Simulation summary

| Compound | Symmetry | Case | Method | Result | experiment |
|---|---|---|---|---|---|
| IrCo5Ni | Cmmm | - | DFT-PBEsol | ρ 11.81 g/cm3; mean nearest-neighbour distance 2.454 Å; lattice constant a 3.550 Å; cell parameter along the b axis 24.50 Å; unit-cell parameter c 3.529 Å | - |
| RuIrCuZn | F-43m | - | DFT-PBEsol | ρ 13.23 g/cm3; mean nearest-neighbour distance 2.582 Å; lattice constant a 5.963 Å; average distance from the Ru site to its 8 nearest neighbors 2.582 Å | - |
| NaCaClBr2 | Cmcm | - | DFT-PBEsol | ρ 3.170 g/cm3; mean nearest-neighbour distance 2.796 Å; lattice constant a 4.106 Å; cell parameter along the b axis 13.29 Å; unit-cell parameter c 9.914 Å; average distance from the Na site to its 8 nearest neighbors 3.155 Å | - |
| BaIrAlO6 | P-31m | - | DFT-r2SCAN | ρ 5.847 g/cm3; mean nearest-neighbour distance 1.987 Å; lattice constant a 5.352 Å; unit-cell parameter c 10.36 Å | - |
| Ca4Se3 | R-3m | - | DFT-PBEsol | ρ 3.369 g/cm3; mean nearest-neighbour distance 2.911 Å; lattice constant a 4.104 Å; unit-cell parameter c 40.26 Å; mean radius of the first coordination shell around the calcium site 2.919 Å | - |
| Y2CuAgSe4 | C2/m | C2/m order with 100% unlike pairs | DFT-HSE06 | ρ 5.552 g/cm3; mean nearest-neighbour distance 2.612 Å; lattice constant a 13.41 Å; cell parameter along the b axis 8.292 Å; unit-cell parameter c 9.858 Å; β (conventional cell) 133.4 degrees | - |
| CrAl2S4 | P-1 | - | DFT-PBEsol | ρ 3.278 g/cm3; mean nearest-neighbour distance 2.371 Å; lattice constant a 3.490 Å; cell parameter along the b axis 5.947 Å; unit-cell parameter c 6.577 Å; average distance from the Al site to its 9 nearest neighbors 2.682 Å | CrAl2S4 (spinel, Fd-3m): density 3.19 g/cm³ (X-ray density) |
| BeHg3S4 | P-43m | - | DFT-HSE06 | ρ 6.843 g/cm3; mean nearest-neighbour distance 2.299 Å; lattice constant a 5.639 Å; average distance from the Be site to its 4 nearest neighbors 2.145 Å | - |